Calculated properties

| Formula | Symmetry | Case | Theory | Remark | E_rel (reference: P4/mmm ordering, 33% unlike pairs) [meV/atom] |
|---|---|---|---|---|---|
| BaSrHf2O6 | P4/mmm, No. 123 | P4/mmm configuration, 67% heteroatomic pairs | PBEsol | doubtful: it includes the strain energy of another functional's geometry | 2.098 |